DFT results

bare Ru(0001), reaction Ru(EtCp)(dmpd) → C14H19Ru* + H* (by C-H scission; Ru(EtCp)(dmpd) = (2,4-dimethylpentadienyl)(ethylcyclopentadienyl)ruthenium) at a full inhibitor layer of pyridine (bound by pyridine → pyridine*; 2.5 per nm²), less one molecule per cell,, 1.57 nm² cell by r²SCAN+rVV10 (remark: not checked against measurements) => ΔE_rxn (separated reactants → adsorbed products) -1.83 eV
CH2NH2* → CH2* + NH2* on Mo(111) by r²SCAN+rVV10//rev-vdW-DF2 (remark: not checked against measurements) => energy of reaction with all species adsorbed separately -0.83 eV
methylated a-SiO2 (SiOCH model) with 2.8 Si-CH3 and 1.4 OH per nm², reaction [C4H10O3P]* + Ru(chd)(CO)3 → [C4H10O3P]Ru(chd)(CO)2* + CO (Ru(chd)(CO)3 = tricarbonyl(1,3-cyclohexadiene)ruthenium) at a full inhibitor layer of butylphosphonic acid (bound by BuPO3H2 + OH* → PC4H10O3* + H2O; 0.7 per nm²), A = 1.45 nm² per cell by HSE06-D3(BJ)//r²SCAN+rVV10 (remark: not checked against measurements; one patch of a glass that a learned potential made; the slab may have a lower form) => ΔE_rxn (separated reactants → adsorbed products) 0.72 eV, ΔEr for non-interacting reactants going to non-interacting products 0.93 eV